Calculated properties

Formula & Case & Method & Remark & Binding energy to a neighbouring W vacancy (positive if they attract) [eV] & Activation energy of the vacancy hop relative to W's own (barrier difference less binding) [eV] \\
\hline
Ru-for-W substitution in amorphous WN & avg. over sites & PBEsol on r²SCAN geometries & not checked against measurements; a learned potential made the glass; sites were chosen for an easy hop of the host's atom & -0.23 & -0.19 \\